Calculated properties

formula & space group & method & remark & net magnetic moment [μB/atom] \\
\hline
Mn7Co & No. 225 & TM & doubtful & 0.35 \\
antiperovskite Co3ZnN & - & HSE & - & 0.79 \\